Calculated properties

LDA gives Zn3SiGe2C3S3 [P31m] (P31m order with 33% unlike pairs) (remark: doubtful: it includes the strain energy of another functional's geometry) a ΔE relative to the P31m ordered structure (67% unlike pairs) of 5.109 meV/atom.